When the neutral Sn vacancy (VSn) in zinc-blende Si0.5Sn0.5 (in the silicon-rich limit, using a cell of 32 atoms) is calculated with DFT (PBEsol), the formation energy E_f is 3.76 eV.